formula & space group & case & theory & remark & substitution energy [eV] \\
\hline
W$_{2}$Mo$_{2}$STe$_{7}$ & P3m1 & Sn on the W site (next to 6 Te), 1 in 6 & MACE-MPA-0 (machine-learned potential) & doubtful: it includes the strain energy of another functional's geometry & 2.08 \\
NbW7 & P4/mmm & Mo substituting for W (site 4 of 4), 1 in 28 & HSE06 & - & -0.04 \\
YSiO & R$\bar{3}$m & Sb on the Si site, 1 in 14 & HSE06 & doubtful: it includes the strain energy of another functional's geometry & 1.25 \\
KTl$_{4}$Br$_{5}$ & Immm & S on the Br site (site 1 of 3), 1 in 15 & LDA & - & 2.29 \\
CsRb2Ag3Bi2 & R-3m & Hg substituting for Ag, 1 in 12 & PBEsol & doubtful: the k-mesh, or the interpolation on it, may be too coarse & 0.14 \\
Ir$_{7}$Al & Fm$\bar{3}$m & Sn on the Al site, 1 in 4 & LDA & doubtful: it includes the strain energy of another functional's geometry & 2.14 \\
MgZn$_{2}$Te$_{3}$ & Cc & I on the Te site (site 3 of 3), 1 in 18 & r2SCAN+D3(BJ) & - & 1.52 \\
Zn$_{3}$PBrI$_{2}$ & Pm & Ge on the P site, 1 in 4 & HSE06 & doubtful: it includes the strain energy of another functional's geometry & 2.33 \\